DFT results

Task: estimate the r²SCAN result for the (100) surface of Rb2MgAlGe2 in Pmma.
Answer: non-dissociative H₂O adsorption energy with the r2SCAN functional -0.81 eV